Within r2SCAN, W$_6$Ta [I4/mmm] (+0.75% (001) biaxial strain) is found to have a calculated band gap of 0.0 eV.